At the EAM (force field) level, Co2NiPt3Cu6 in C2/m shows a compression modulus of 156 GPa. According to SOGGA11, LiSrBi in P6_3/mmc has a compression modulus of 29 GPa.